Computed values

According to PBEsol, NaGeBiTe3 [No. 156] ([0001] axis strained by +2%, remaining dimensions unchanged) has an average electron effective mass of 0.15 m_e.
At the PBEsol level, MgCd2Hg2Te5 [No. 44] (+1.5% (001) biaxial strain) (remark: doubtful: the gap is so narrow that the bands may be inverted) shows an average electron effective mass of 0.03 m_e.
At the r2SCAN+D4 level, nitronium nitrate (N2O5) (external pressure of 0.5 GPa) shows an average electron effective mass of 8.16 m_e.
At the r2SCAN+D3(BJ) level, CO2 [No. 60] ((100) biaxial strain, ε∥ = -2.25%, ε⊥ = 0) shows an average electron effective mass of 0.71 m_e.
At the PBEsol level, K4WO5 [No. 79] (+2% (110) biaxial strain) shows an average electron effective mass of 0.68 m_e.
According to r2SCAN+rVV10, Mo4SeTe7 [No. 156] (-1.2% (0001) biaxial strain) (remark: doubtful: two programs disagree under rev-vdW-DF2) has an average electron effective mass of 0.80 m_e.
At the PBEsol level, Ba2SiGeTe6 [No. 2] (P-1 chemical order, 100% hetero-pairs) shows an average electron effective mass of 0.37 m_e.
According to optB88-vdW, C7H5As [No. 7] has an average electron effective mass of 2.15 m_e.
According to r²SCAN, chalcopyrite AgAlS2 (+3% shear, axes [110] and [001]) has an average electron effective mass of 0.24 m_e.
According to PBEsol, TiRhCoGe [No. 160] (-0.8% (0001) biaxial strain) (remark: doubtful: the gap is so narrow that the bands may be inverted) has an average electron effective mass of 0.61 m_e.
According to r²SCAN, Mg4SSe3 [No. 25] has an average electron effective mass of 0.24 m_e.
According to r2SCAN+D3(BJ)-ATM, Cu2InGaO4 [No. 187] has an average electron effective mass of 0.53 m_e.
According to PBEsol, In4SnS4 [No. 205] (cell parameters taken from In4SnSe4) has an average electron effective mass of 0.14 m_e.
According to vdW-DF, Ge6SnSe8 [R-3] has an average electron effective mass of 0.79 m_e.
At the MS1 level, ScCN2F [No. 63] shows an average electron effective mass of 0.57 m_e.
According to mBJ, RbNaCuP [No. 11] has an average electron effective mass of 0.36 m_e.